At the r²SCAN shifted to the HSE06 gap level, DyTmO2(CN2) in P3m1 shows a no(589 nm) of 1.86 and a refractive index along the c axis at 589 nm of 2.22. At the r²SCAN+rVV10 shifted to the HSE06 gap level, YSb3Se6 in P2_1/m, no. 11 shows a 589 nm refractive index along an indicatrix axis inclined at 16° to a of 3.93, a n (λ = 589 nm, E at 27° to c) of 4.15 and an index of refraction for b-polarized light (589 nm) of 4.20.